CdPtH6 in R-3 by PBEsol (remark: without LO-TO splitting) → highest optical phonon frequency at Γ 2103 cm^-1